{"compound": "rhombohedral CdSiN2", "space_group": "R3m", "system": "(11-20) facet, film thickness 6.3 Å", "method": "DFT-PBE", "surface energy per unit area [J/m²]": 0.35}
{"compound": "monoclinic Mn2PAsS6", "space_group": "Cm", "method": "rev-vdW-DF2", "ΔE_f [eV atom⁻¹]": -0.40}
{"compound": "trigonal HfZrN2 (hafnium zirconium nitride)", "space_group": "P-3m1", "system": "neutral vacancy on the nitrogen sublattice (next to 6 Zr), calculated in a cell of 36 atoms", "method": "DFT-PBE", "density of states within about 0.4 eV of the Fermi energy [states/eV per atom]": 0.319}
{"compound": "Ge2Si3", "space_group": "C2/m", "system": "(110) surface, 7.7 Å film, hydrogen-capped", "method": "PBE0@PBE", "computed band gap [eV]": 2.80}
{"compound": "NiAs-type chromium monotelluride", "system": "(11-20) facet, film thickness 8.1 Å", "method": "DFT-PBE", "density of states within about 0.4 eV of the Fermi energy [states/eV per atom]": 0.495, "electron spin polarization in an energy window around E_F [%]": 61.23, "maximum spin magnetic moment on a single atom [Bohr magnetons]": 4.399}
{"compound": "cubic Ba2GaVO6 (barium gallium vanadium oxide)", "space_group": "Fm-3m", "method": "DFT-PBEsol", "static dielectric constant κ": 99.2}
{"compound": "B2 cobalt aluminide", "system": "(110) facet, film thickness 6.0 Å", "method": "DFT-PBEsol", "surface energy per unit area [J/m²]": 2.46}
{"compound": "monoclinic intermetallic Ni3Cu", "space_group": "C2/m", "method": "EAM (force field)", "average volume per atom [Å^3/atom]": 11.1}
{"compound": "orthorhombic Ta2AsP", "space_group": "Imm2", "system": "(100) facet, film thickness 10.1 Å", "method": "DFT-PBE", "work function [eV]": 4.69}
{"compound": "orthorhombic K4Ag2SbBi", "space_group": "Amm2", "method": "DFT (LDA)", "remark": "doubtful: it includes the strain energy of another functional's geometry", "ΔE_f [eV atom⁻¹]": -0.34}
{"compound": "orthorhombic Li2TaNbO6 (lithium tantalum niobium oxide)", "space_group": "Amm2", "system": "(010) facet, film thickness 13.1 Å", "method": "HSE06@PBE", "valence band maximum below the vacuum level [eV]": 8.88}
{"compound": "monoclinic MgCuClBr3", "space_group": "Cm", "system": "ultrathin sheet, layer number N = 1", "method": "DFT (LDA)", "density of states within about 0.2 eV of the Fermi energy [states/eV per atom]": 0.781, "maximum spin magnetic moment on a single atom [Bohr magnetons]": 0.000}
{"compound": "θ-CuGa2", "system": "copper-site nickel, on 1 of 8 sublattice sites", "method": "DFT-r2SCAN", "remark": "doubtful: it includes the strain energy of another functional's geometry", "ΔE_sub [eV]": -0.76}
{"compound": "RhPt", "space_group": "R-3m", "system": "(11-20) surface, 6.8 Å film", "method": "DFT-PBEsol", "mean distance to the closest neighbouring atom [Å]": 2.610, "vertical distance between the film's topmost and bottommost nuclei [Å]": 5.289, "minimum interatomic distance [Å]": 2.566}
{"compound": "rhombohedral In5P4Sb", "space_group": "R3m", "method": "PET-OMAD-S+D3(BJ) (machine-learned potential)", "remark": "without LO-TO splitting", "highest-frequency Γ mode without LO–TO splitting [1/cm]": 335}
{"compound": "monoclinic NaLiS2 (sodium lithium sulfide)", "space_group": "C2/m", "method": "DFT-r2SCAN", "electron band mass [m_e]": 0.54}